DFT results

[HSE06] NaGa₂AlF₆ (#225): calculated electronic band gap = 5.1 eV
[r²SCAN+U] Tl2MnPdF6 (P4/mmm): calculated electronic band gap = 1.5 eV
[r2SCAN] Lu₂Pt₃Ge (#194): calculated electronic band gap = 0.0 eV
[HSE06] Na4Hg3O4 (P4/mmm): calculated electronic band gap = 0.9 eV
[HSE06 with spin-orbit coupling] Tl3NbSe4 (I-43m): calculated electronic band gap = 2.2 eV
[r²SCAN+rVV10] NaLuHf₂O₆ (#31): calculated electronic band gap = 5.4 eV
[HSE06] Y₂Cu₂TeSe₃ (#8): calculated electronic band gap = 1.7 eV
[G0W0 with spin-orbit coupling] LuAl3C3 (P63/mmc): calculated electronic band gap = 0.8 eV
[r2SCAN] SrThO₃ (#62): calculated electronic band gap = 4.6 eV
[HSE06] Ca9Si3Sb2 (P-3m1): calculated electronic band gap = 1.1 eV
[r²SCAN+D4] BiBr₃ (#36): calculated electronic band gap = 2.6 eV
[HSE06] Tl₂ThCl₆ (#225): calculated electronic band gap = 5.2 eV
[HSE06] lacroixite (NaAl(PO₄)F): calculated electronic band gap = 7.8 eV
[HSE06] Na₃Li(SO₄)₂ (#81): calculated electronic band gap = 6.9 eV
[PBE] Mg₂NiGa (#216): calculated electronic band gap = 0.0 eV
[HSE06] KLaP₂S₆ (#7): calculated electronic band gap = 3.7 eV
[r²SCAN+rVV10] NaInTe2 (I4/mcm): calculated electronic band gap = 0.9 eV
[HSE06] ScAl2N3 (Cmc21): calculated electronic band gap = 4.2 eV
[HSE06] LuBiB2O6 (P21/c): calculated electronic band gap = 3.7 eV
[HSE06] MgZnTeSe (#160): calculated electronic band gap = 2.5 eV
[PBE] Cs₅GdS₄ (#105): calculated electronic band gap = 2.0 eV
[r²SCAN+rVV10] MgIn2Te4 (I-4): calculated electronic band gap = 1.7 eV
[r2SCAN] Mg2SiS4 (Pna21): calculated electronic band gap = 3.3 eV
[DD-r²SCANH with spin-orbit coupling] BaLu₂O₄ (#63): calculated electronic band gap = 5.4 eV